Computed values

Cd4 Se5 Sn1 (I4/mmm, tetragonal); DFT (LDA); formation enthalpy -0.46 eV per atom
Lu1 N1 O2 Ti1 (I212121, orthorhombic), constrained to the LaTiNO2 lattice; hybrid DFT (HSE06); theoretical minimum direct energy gap 2.731 eV
H3 K1 Na2 (Immm, orthorhombic); DFT (r2SCAN); atomic volume 17.2 Å^3/atom
Mo1 Ni5 (P-62m, hexagonal); HISS; density of electronic states g(E) within roughly 0.2 eV on either side of the Fermi level 0.533 states/eV per atom
Ag1 Cu3 Ru2 (Amm2, orthorhombic), at a pressure of 3 GPa; DFT (r2SCAN); longest Ru–X distance (X = first-shell neighbor) 2.851 Å; volume strain ε_V -1.556 %
Na2CdSiS2Se2 (Fmm2); DFT (PBEsol) (remark: without LO-TO splitting); highest phonon wavenumber at q = 0 (without LO–TO splitting) 488 cm-1
Ge8 Si3 Sn1 (Pmm2, orthorhombic); v2-sregTM (remark: doubtful: the gap is so narrow that the bands may be inverted); harmonic mean of the directional hole effective masses 0.106 mₑ
Cs3La3S3Te2Se (Cm); BEEF-vdW; formation enthalpy -1.80 eV per atom
ordered Hf0.5Ti0.5SiO4 (I-4m2, tetragonal); PET-OMAD-S (machine-learned potential); shear modulus (VRH average) 107.0 GPa; E_Hill 277.4 GPa; highest zone-center phonon frequency of the computed cell 1045 cm-1; energy relative to the composition-weighted average of HfSiO4 and TiSiO4 in their I41/amd forms 15.75 meV per atom; Poisson's ratio (Voigt–Reuss–Hill average) 0.296; longitudinal sound speed in the polycrystalline material 8.150 km s⁻¹
ordered Ge0.75Si0.25 (P3m1, trigonal), +2% (0001) biaxial strain; hybrid DFT (HSE06); theoretical bandgap 0.27 eV
ordered BaAl1.5In0.5O4 (P3, trigonal); MACE-MPA-0 (machine-learned potential); formation enthalpy -2.86 eV per atom
CaMgGe (Pnma), on the lattice of CaMgSi; hybrid DFT (HSE06); theoretical minimum direct energy gap 0.376 eV